DFT results

the reaction of Pt(CH2CHCH2)2 with SiH4 to form Pt(CH2CHCH2)(SiH3) and CH3CHCH2 in the gas phase was studied in PW6B95-D3(BJ)//ωB97X-D3(BJ) (remark: not checked against measurements; the saddle lies below the separated products; part of the path wasn't followed, so the barrier may be higher), where its activation enthalpy at 298 K (from separated reactants, singlet path) equals 47.5 kJ/mol.
Within ωB97M(2)//PBE0-D3(BJ), the gas-phase reaction ZnH(OtBu) → Zn + tBuOH (remark: not checked against measurements) is found to have an activation enthalpy at 298 K (one step) of 269.9 kJ/mol.
the gas-phase reaction V(OtBu)4 + H2O → V(OH)(OtBu)3 + tBuOH was studied in r2SCAN-D4//PBE0-D3(BJ) (remark: not checked against measurements; the barrier from the reactants' complex may be much higher), where its activation enthalpy at 298 K (one step, from separated reactants) equals 32.7 kJ/mol.
the gas-phase reaction Al(CH3CH(CH2)CH3)2(acac) → AlH(CH3CH(CH2)CH3)(acac) + CH3C(CH2)CH3 (acac: acetylacetonate) was studied in PBE0-D3(BJ) (remark: the same calculation in ωB97M-V missed its lab check on main-group barriers), where its activation enthalpy at 298 K (one step) equals 193.8 kJ/mol and its activation entropy at 298 K and 1 bar (one step) equals 1 J/(mol K).
the gas-phase reaction SiCl3N(C(CH3)(NCH3))(CH3) → CH3NC(CH3)NCH2 + SiHCl3 was studied in r2SCAN-D4//PBE0-D3(BJ) (remark: the same calculation in ωB97M-V missed its lab check on main-group barriers), where its activation enthalpy at 298 K (one step) equals 232.1 kJ/mol.
the gas-phase reaction CoCp2 + SiH(NH2)3 → CoHCp + Si(NH2)3(cyclo[CHCHCHCHCH]) (second reactant: a molecular model of a hydride on nitride; surface modeled: silicon nitride) was studied in PW6B95-D3(BJ)//ωB97X-D3(BJ) (remark: not checked against measurements; the saddle lies below the separated products; another of the model's groups binds in the highest saddle, which may lie too low), where its activation enthalpy at 298 K (from separated reactants, doublet path) equals 108.5 kJ/mol.
Within ωB97M-V//ωB97X-D3(BJ), the homogeneous gas-phase protolytic reaction between SiH2Cl2 and N2H4 producing SiH2ClNHNH2 and HCl (remark: this method missed its lab check on activation energies; the saddle lies below the separated products) is found to have an activation enthalpy at 298 K (from separated reactants, singlet path) of 25.4 kJ/mol.
the gas-phase reaction In(OiPr) → In(OH) + propene was studied in r2SCAN-D4//PBE0-D3(BJ) (remark: not checked against measurements), where its activation enthalpy at 298 K (one step) equals 246.5 kJ/mol.
Within ωB97M(2)//PBE0-D3(BJ), the gas-phase reaction SeH(vinyl) → SeH2 + C2H2 (remark: not checked against measurements) is found to have an activation enthalpy at 298 K (one step) of 339.2 kJ/mol.
the gas-phase reaction BaCp2 + H2O → BaCp(OH) + CpH was studied in ωB97M-V//PBE0-D3(BJ) (remark: not checked against measurements; the saddle lies below the separated products; the barrier from the reactants' complex may be much higher), where its activation enthalpy at 298 K (one step, from separated reactants) equals 24.8 kJ/mol, its Gibbs energy of activation at 298 K and 1 bar (one step, from separated reactants) equals 68 kJ/mol, its Gibbs energy of activation at 500 K and 1 bar (one step, from separated reactants) equals 99 kJ/mol and its Gibbs energy of activation at 700 K and 1 bar (one step, from separated reactants) equals 129 kJ/mol.
Within ωB97M(2)//PBE0-D3(BJ), the gas-phase reaction SiH2Cl2 + NH3 → SiH2Cl(NH2) + HCl (remark: not checked against measurements; the barrier from the reactants' complex may be much higher) is found to have an activation enthalpy at 298 K (one step, from separated reactants) of 41.0 kJ/mol.
the gas-phase reaction SnH3(hmds) → SnH2 + SiMe3(NHSiMe3) (hmds: bis(trimethylsilyl)amido) was studied in ωB97M(2)//PBE0-D3(BJ) (remark: not checked against measurements), where its activation enthalpy at 298 K (one step) equals 200.0 kJ/mol.
Within PBE0-D3(BJ)//ωB97X-D3(BJ), the oxidative addition IrCl(CO)3(g) + HCl(g) → IrHCl2(CO)3(g) (remark: the same calculation in ωB97M-V missed its lab check on activation energies) is found to have an activation enthalpy at 298 K (from separated reactants, singlet path) of 74.8 kJ/mol.
the gas-phase reaction Nb(OiPr)5 + NH3 → Nb(NH2)(OiPr)4 + iPrOH was studied in ωB97M(2)//PBE0-D3(BJ) (remark: not checked against measurements; the saddle lies below the separated products; the barrier from the reactants' complex may be much higher), where its activation enthalpy at 298 K (one step, from separated reactants) equals 14.7 kJ/mol.
Within r2SCAN-D4//ωB97X-D3(BJ), the gas-phase reaction C6H5NH2 + Si(O)(OSiH3)2 → Si(OH)(OSiH3)2(NHC6H5) (second reactant: a molecular model of a silanone, which is an Si=O; surface modeled: silica) (remark: not checked against measurements) is found to have an activation enthalpy at 298 K (from separated reactants, singlet path) of -92.9 kJ/mol.
Within CCSD(T)//PBE0-D3(BJ), the gas-phase reaction ZnCl(NEtMe) → ZnCl(NHMe) + C2H4 (remark: not checked against measurements) is found to have an activation enthalpy at 298 K (one step) of 269.8 kJ/mol.
the gas-phase reaction SiMe3Cl + H2O → SiMe3(OH) + HCl was studied in ωB97M(2)//PBE0-D3(BJ) (remark: not checked against measurements; the barrier from the reactants' complex may be much higher), where its activation enthalpy at 298 K (one step, from separated reactants) equals 106.2 kJ/mol.
the gas-phase reaction B(NEtMe)3 + H2O → B(NEtMe)2(OH) + HNEtMe was studied in ωB97M(2)//PBE0-D3(BJ) (remark: not checked against measurements; the barrier from the reactants' complex may be much higher), where its activation enthalpy at 298 K (one step, from separated reactants) equals 102.8 kJ/mol.
Within r2SCAN-D4//ωB97X-D3(BJ), the homogeneous gas reaction in which MoF6 and BH3 swap ligands to yield MoHF5 and BH2F (remark: not checked against measurements) is found to have an activation enthalpy at 298 K (from separated reactants, singlet path) of 15.3 kJ/mol.
Within PBE0-D3(BJ)//ωB97X-D3(BJ), the gas-phase reaction MoOCl4 + Si(OOH)(OSiH3)3 → Mo(OOSi(OSiH3)3)(OH)Cl4 (second reactant: a molecular model of a hydroperoxide; surface modeled: silica) (remark: not checked against measurements; another of the model's groups binds in the highest saddle, which may lie too low) is found to have an activation enthalpy at 298 K (from separated reactants, singlet path) of 93.6 kJ/mol.
the gas-phase reaction Te(NHtBu)2 → Te(NH2)(NHtBu) + Me2C=CH2 was studied in ωB97M(2)//PBE0-D3(BJ) (remark: not checked against measurements), where its activation enthalpy at 298 K (one step) equals 278.3 kJ/mol.
the gas-phase reaction AsMe3 + NH3 → AsMe2(NH2) + CH4 was studied in ωB97M-V//PBE0-D3(BJ) (remark: not checked against measurements; the barrier from the reactants' complex may be much higher), where its activation enthalpy at 298 K (one step, from separated reactants) equals 255.9 kJ/mol, its Gibbs energy of activation at 298 K and 1 bar (one step, from separated reactants) equals 296 kJ/mol, its Gibbs energy of activation at 500 K and 1 bar (one step, from separated reactants) equals 323 kJ/mol and its Gibbs energy of activation at 700 K and 1 bar (one step, from separated reactants) equals 349 kJ/mol.
the gas-phase reaction SiI2(CH3)2 → SiI2CH2 + CH4 was studied in optB88-vdW//PBE0-D3(BJ) (remark: the same calculation in ωB97M-V missed its lab check on main-group barriers), where its activation enthalpy at 298 K (one step) equals 353.5 kJ/mol.
the gas-phase reaction SiCl(CH3)3 + SiH3OH → Si(CH3)3(OSiH3) + HCl (second reactant: a molecular model of a lone silanol, in its smallest model; surface modeled: silica) was studied in PW6B95-D3(BJ)//ωB97X-D3(BJ) (remark: not checked against measurements), where its activation enthalpy at 298 K (from separated reactants, singlet path) equals 101.1 kJ/mol.
the gas-phase reaction Hf(CH3)2Cp2 + Si(NH2)4 → Hf(CH3)(NH2)Cp2 + Si(CH3)(NH2)3 (second reactant: a molecular model of an amino group; surface modeled: silicon nitride) was studied in PW6B95-D3(BJ)//ωB97X-D3(BJ) (remark: not checked against measurements; another of the model's groups binds in the highest saddle, which may lie too low), where its activation enthalpy at 298 K (from separated reactants, singlet path) equals 64.0 kJ/mol.
the gas-phase reaction MoH2Cp2 + SiH3OSiOSiH3 → MoH(SiH(OSiH3)2)Cp2 (second reactant: a molecular model of a twofold Si, which is a silylene; surface modeled: silica) was studied in PBE0-D3(BJ)//ωB97X-D3(BJ) (remark: not checked against measurements), where its activation enthalpy at 298 K (from separated reactants, singlet path) equals -14.1 kJ/mol.
the gas-phase silylation WCl5 + SiH2Cl2 → W(SiHCl2)Cl4 + HCl was studied in PBE0-D3(BJ)//ωB97X-D3(BJ) (remark: not checked against measurements; strong spin-orbit coupling is left out), where its activation enthalpy at 298 K (from separated reactants, doublet path) equals 105.2 kJ/mol.
the gas-phase reaction GaH2Br → GaH + HBr was studied in r2SCAN-D4//PBE0-D3(BJ) (remark: not checked against measurements; the saddle lies below the separated products), where its activation enthalpy at 298 K (one step) equals 192.0 kJ/mol.
Within PW6B95-D3(BJ)//ωB97X-D3(BJ), the gas-phase oxidative addition WCp2 + SiH4 → WH(SiH3)Cp2 (remark: the same calculation in ωB97M-V missed its lab check on activation energies; spin-contaminated; strong spin-orbit coupling is left out) is found to have an activation enthalpy at 298 K (from separated reactants, singlet path) of 19.2 kJ/mol.
Within PBE0-D3(BJ), the gas-phase reaction SnMe(NMe2)3 + HF → SnF(NMe2)3 + CH4 (remark: not checked against measurements; the barrier from the reactants' complex may be much higher) is found to have an activation enthalpy at 298 K (one step, from separated reactants) of 80.4 kJ/mol and an activation entropy at 298 K and 1 bar (one step, from separated reactants) of -156 J/(mol K).
the gas-phase reaction Hf(MeCp)2(CH3)2 + HOSiH2OSiH2OH → Hf(OSiH2OSiH2OH)(MeCp)(CH3)2 + MeCpH (second reactant: a molecular model of a pair of neighbouring silanols; surface modeled: silica; MeCpH: 1-methylcyclopentadiene) was studied in PBE0-D3(BJ)//ωB97X-D3(BJ) (remark: not checked against measurements; a proton relay through the neighboring OH wasn't searched, and can be far lower; another of the model's groups binds in the highest saddle, which may lie too low; part of the path wasn't followed, so the barrier may be higher), where its activation enthalpy at 298 K (from separated reactants, singlet path) equals 36.9 kJ/mol.
the gas-phase reaction Lu(OtBu)3 → Lu(OH)(OtBu)2 + Me2C=CH2 was studied in PBE0-D3(BJ) (remark: not checked against measurements), where its activation enthalpy at 298 K (one step) equals 264.9 kJ/mol and its activation entropy at 298 K and 1 bar (one step) equals -7 J/(mol K).